Simulation summary

According to r2SCAN, a (11-2)-oriented surface of O6RuSr2Ta in C2/m, #12 has a surface energy per unit area of 1.5 J m-2.